Computed values

When CoNi<sub>15</sub>Zn<sub>4</sub> in P4/mmm is calculated with r²SCAN + SOC, the μ<sub>orb</sub> of Co (spins ∥ c) is 0.074 Bohr magnetons and the orbital moment of Co for a-axis magnetisation is 0.070 Bohr magnetons.